First-principles data

| Compound | System | Method | Remark | Result |
|---|---|---|---|---|
| aqueous-phase rupture of the Ge–Si linkage in Ge(SiH$_3$)(OH)$_2$-SiH$_3$, a cluster mimicking SiGe, by HF$_2$⁻ in the presence of NH$_4$⁺ | extra explicit H2O: 3, etchant: 1 mol/L, preassociated, mechanism: associative | r2SCAN-D4/SMD//B3LYP-D4 | this method missed its lab check | G(reactant complex) − G(separated reactants) at 25 °C 6.1 kJ mol⁻¹; G(TS1) − G(separated reactants) for Ge–F formation at 25 °C 42.3 kJ mol⁻¹; free-energy difference at 25 °C (first intermediate, an adduct, minus separated reactants) 25.9 kJ mol⁻¹; Gibbs energy of the Ge–Si cleavage transition state (TS2) at 25 °C measured from the reactants at infinite separation 127.8 kJ mol⁻¹; ΔG(IM2) relative to isolated reactants (bond cleaved, new group on central atom, T = 25 °C) 126.0 kJ mol⁻¹; free energy of the H-transfer transition state TS3 relative to the isolated reactants at 25 °C 118.1 kJ mol⁻¹ |
| overlayer of CH$_3$C on Al-terminated Al$_3$Ti(110) | periodic surface cell of 1.4 square nanometres | r2SCAN+rVV10//rev-vdW-DF2 | not checked against measurements; the surface itself rearranges; at best metastable in rev-vdW-DF2 | average formation energy per adsorbate at a coverage of 8.6 nm⁻², relative to gas-phase CH$_4$ and H$_2$ 2.65 eV |
| gaseous AlMe2(nBu) | name: butyldimethylaluminium | CCSD(T)//ωB97X-D3(BJ) | not checked against measurements; the ion is at best metastable | adiabatic electron affinity (EA_a) 0.04 eV; E(neutral) − E(anion) at the anion's equilibrium geometry 0.74 eV |
| In-Ga-Zn oxide (amorphous, 2:1:3 metal atomic ratio) | O atom (bonded to 1 Ga and 3 Zn at 1.86 to 2.14 Å), quenched, defect-free, sample ID 1 | r2SCAN with semicore states | such values missed their lab check; a learned potential made the glass | ¹⁷O C_Q -3.37 MHz |
| acetone adsorbed on bare NiSi(010), in the setting Pnma, whose b is the shortest axis | coverage 0.89 × 10¹⁴ cm⁻², molecular state | r2SCAN+rVV10 | the thin slab distorts; the surface is metastable, as it has a lower form | surface distortion energy 0.29 eV; E(adsorbate in adsorbed geometry) − E(relaxed free adsorbate) 2.91 eV; adsorbate-slab interaction energy, excluding deformation energies -5.61 eV; nonlocal dispersion component of E$_{ads}$ -0.37 eV |
| Lu/Ta co-substituted Pca2₁ HfO$_2$ (Lu on 12.5% of cation sites, Ta on 12.5% of cation sites) | mechanically free, single SQS configuration Hf$_{24}$Lu$_4$Ta$_4$O$_{64}$, uniform polarization flip, spacer layers turn polar and polar layers turn into spacers | r2SCAN+rVV10 | another path to the same state is lower | volume per cation site (TS) 35.32 Å³; theoretical E$_{gap}$ (at the transition state) 4.5 eV |
| wurtzite-phase Al$_{0.67}$Sc$_{0.33}$N(0001) layer between two platinum (111) contacts held at the same potential | 8 cation planes thick, ordered alloy with zigzag chains of the rarer cation, fcc Pt strained to fit the film, abrupt single-domain model, with 1/3 N removed for each outermost cation at its top interface, polarized toward the top interface | TASK on r2SCAN+rVV10 geometries | the same calculation in HSE06 missed its lab check | electron barrier height for polarization directed away from the interface 2.12 eV; electron Schottky barrier height with polarization pointing toward the interface 0.61 eV; p-type SBH (polarization away from the interface) 1.46 eV; φ$_{Bp}$ at the interface where P points from the film into the electrode 2.97 eV |
| monoclinic (P21/c) ZrO2 with Al on 18.8% of the cation sites and compensating vacancies on 4.69% of the O sites | stress-free, one quasi-random Zr26Al6O61 cell | PBEsol | not checked against measurements | pseudocubic lattice parameter, shortest axis 5.057 Å; intermediate pseudo-cubic cell parameter 5.127 Å; long-axis lattice parameter of the pseudocubic cell 5.235 Å |
| isolated neutral Be–I atom pair | lowest-energy state found, with respect to the isolated atoms | scalar-relativistic Hartree-Fock | not checked against measurements | potential energy of interaction with the atoms 1.6 Å apart 2.592 eV; potential energy of interaction with the atoms 1.8 Å apart -0.740 eV; potential energy of interaction with the atoms 2 Å apart -2.053 eV |
| amorphous InGaZnO4 (cooled at 270 K/ps) | Ga atom (bonded to 4 O at 1.82 to 1.90 Å), defect-free, quenched sample 1 | r2SCAN with semicore states | such values missed their lab check; a learned potential made the glass | C_Q(⁷¹Ga) 16.7 MHz |
| reaction MoO2Cl2(g) + 2/9 (CH3)3CNH2(g) → Mo(s) + 8/9 CO2(g) + 1/9 N2(g) + 2 HCl(g) + 2/9 H2O(g) | - | ωB97M-V with measured sublimation enthalpies | this method missed its lab check | reaction enthalpy ΔH at T = 298 K -0.01 eV |
| the fcc Cu(111) / 45.2 O atoms per nm² / fcc Cu(111) junction | listed from the bottom up, close-packed rows parallel, the two leads aligned | r2SCAN | an idealized interface; a lower structure may exist | ⟨q$_{Bader}$⟩ of interlayer O -1.12 e; d$_{min}$(O-Cu) 1.80 Å |